PBEsol predicts that Ni substituting for Pt (site 3 of 3) in Sr2CaPt4Ga3 (C222) (1 in 12) has a substitution energy of 1.58 eV. r2SCAN predicts that a (100)-oriented tetragonal Al$_{4}$As$_{2}$GaSb$_{3}$ surface (I-4m2) (6.3-Å-thick slab) has a calculated smallest direct gap of 0.634 eV. SevenNet-0+D3(BJ) (machine-learned potential) predicts that a free-standing 2D crystal of rhombohedral Cl$_{6}$Cu$_{2}$Te (R-3) (2 ML) has a cleavage energy of 0.26 J/m2. PBEsol predicts that a (001)-oriented orthorhombic iron monoboride surface (Pnma) (5.9-Å-thick slab) has a net moment of 0.86 μB/atom.